According to DFT-r2SCAN, YCoGe(100) surface [Pnma, orthorhombic] (Y termination above Co) has a local magnetic moment of the topmost Co atoms of 1.08 μ_B.
At the DFT-r2SCAN level, the (100) surface of La5Sn3 [I4/mcm] (ending in La over Sn) shows a local magnetic moment of the topmost La atoms of 0.34 μ_B.
At the DFT-r2SCAN level, Sm3MnAlS7(10-10) surface [P6_3, hexagonal] (half a layer of Mn termination above 2 S) (remark: 4f moments left out) shows a local magnetic moment of the topmost Mn atoms of 3.94 μ_B.
According to r2SCAN+U, the (110) surface of MnAlCrO4 [Imma] (ending in half a plane of Mn over 2 O) has a local magnetic moment of the topmost Mn atoms of 4.04 μ_B and a local magnetic moment of the topmost Cr atoms of 2.36 μ_B.
At the DFT-r2SCAN level, the (110) surface of lacunar spinel GaV4Se8 [F-43m] (ending in Se over Se and V) shows a local magnetic moment of the topmost V atoms of 0.53 μ_B.
According to r2SCAN+U, Cr2SiO4(001) surface [Fddd, orthorhombic] (2 O termination above Cr2Si) has a local magnetic moment of the topmost Cr atoms of 3.07 μ_B.
According to DFT-r2SCAN, MoCoP(210) surface [Pnma, orthorhombic] (P termination above Mo) has a local magnetic moment of the topmost Co atoms of 0.89 μ_B.
At the DFT-r2SCAN level, Ag2NiRhO4(11-1) surface [P2/m, monoclinic] (2 O termination above Ag2NiRh) shows a local magnetic moment of the topmost Ni atoms of 0.84 μ_B.
According to r2SCAN+U, trirutile Cr2TeO6(001) surface (half a layer of TeO2 termination above CrO2) has a local magnetic moment of the topmost Cr atoms of 1.49 μ_B.
At the DFT-r2SCAN level, ScTiFe4(110) surface [F-43m, cubic] (half a layer of Fe termination above ScTiFe2) shows a local magnetic moment of the topmost Fe atoms of 2.96 μ_B, a local magnetic moment of the topmost Sc atoms of 0.54 μ_B and a local magnetic moment of the topmost Ti atoms of 1.42 μ_B.
At the DFT-r2SCAN level, the (10-10) surface of Ba6PtRu2O12Cl2 [P-3m1] (ending in Ba3OCl over O) shows a local magnetic moment of the topmost Ru atoms of 1.39 μ_B.
According to DFT-r2SCAN, Ba2V3O9(10-1) surface [P2_1, monoclinic] (O (out of BaO) termination above Ba (out of BaO) and O) has a local magnetic moment of the topmost V atoms of 0.00 μ_B.
According to DFT-r2SCAN, CoIr(112) surface [I4_1/amd, tetragonal] (CoIr termination above CoIr) has a local magnetic moment of the topmost Co atoms of 2.08 μ_B.
According to DFT-r2SCAN, rhombohedral LaCuO3(11-20) surface (2 O termination above O) has a local magnetic moment of the topmost Cu atoms of 0.22 μ_B.
At the r2SCAN+rVV10 level, Rb2PuO2Cl4(001) surface [C2/m, monoclinic] (Rb termination above O) shows a local magnetic moment of the topmost Pu atoms of 1.62 μ_B.
At the DFT-r2SCAN level, CeZn3(101) surface [Pnma, orthorhombic] (Zn termination above Ce) shows a local magnetic moment of the topmost Ce atoms of 1.09 μ_B.
At the DFT-r2SCAN level, the (10-10) surface of Sc6CoSb2 [P-62m] (ending in Sc over Sb) shows a local magnetic moment of the topmost Co atoms of 0.54 μ_B.
At the r2SCAN+U level, ZnMnSiO4(010) surface [Cmcm, orthorhombic] (half a layer of O termination above Zn) shows a local magnetic moment of the topmost Mn atoms of 4.18 μ_B.
According to r2SCAN+U, β-FeSO4(110) surface (O termination above O) has a local magnetic moment of the topmost Fe atoms of 3.40 μ_B.
At the r2SCAN+U level, the (10-10) surface of Na6MnO4 [P63mc] (ending in Na over 2 Na) shows a local magnetic moment of the topmost Mn atoms of 3.90 μ_B.
According to r2SCAN+U, CaMnTeO6(11-21) surface [P312, trigonal] (half a layer of O termination above half a layer of CaO2, half a layer of O and MnTe) has a local magnetic moment of the topmost Mn atoms of 2.35 μ_B.
According to DFT-r2SCAN, Fe5Ga2Si(100) surface [I4/mmm, tetragonal] (Fe5Ga2Si termination above Fe5Ga2Si) has a local magnetic moment of the topmost Fe atoms of 2.83 μ_B.
At the DFT-r2SCAN level, double perovskite La2ZnIrO6(010) surface (half a layer of O termination above half a layer of O, La, O, ZnIr, O, La, 2 O, 2 O and La) shows a local magnetic moment of the topmost Ir atoms of 0.68 μ_B.
At the DFT-r2SCAN level, BaIrO3(001) surface [C2/c, monoclinic] (half a layer of Ir termination above O) shows a local magnetic moment of the topmost Ir atoms of 0.01 μ_B.
At the DFT-r2SCAN level, ZrMnP(210) surface [Pnma, orthorhombic] (P termination above Zr) shows a local magnetic moment of the topmost Mn atoms of 3.31 μ_B.
According to r2SCAN+U, the (10-12) surface of Ba3Cr2MoO9 [P63/mmc] (ending in Ba (out of BaO2) over half a plane of Ba, 2 O (out of BaO2) and Cr) has a local magnetic moment of the topmost Cr atoms of 2.09 μ_B.
At the DFT-r2SCAN level, Ni3Pd2(10-11) surface [R-3m, rhombohedral] (Ni termination above Pd, Ni and Pd) shows a local magnetic moment of the topmost Ni atoms of 0.94 μ_B.
At the DFT-r2SCAN level, the (110) surface of SrRuO3 [C2221] (ending in Sr over O) shows a local magnetic moment of the topmost Ru atoms of 0.75 μ_B.
At the DFT-r2SCAN level, the (10-11) surface of NiCu [R-3m] (ending in Cu over Ni) shows a local magnetic moment of the topmost Ni atoms of 0.77 μ_B.
According to DFT-r2SCAN, Lu5Ru2O12(11-1) surface [C2/m, monoclinic] (Lu termination above 2 O) has a local magnetic moment of the topmost Ru atoms of 0.43 μ_B.
According to r2SCAN+U, La3MoO7(010) surface [P2_12_12_1, orthorhombic] (2 O (out of 3 O) termination above half a layer of La2Mo2, O (out of 3 O), O, La4O6, O, 3 O and La2Mo2) has a local magnetic moment of the topmost Mo atoms of 0.44 μ_B.
According to r2SCAN+U, NiMn(SeO4)2(10-11) surface [P-3m1, trigonal] (half a layer of Ni termination above 2 O) has a local magnetic moment of the topmost Ni atoms of 1.66 μ_B and a local magnetic moment of the topmost Mn atoms of 4.20 μ_B.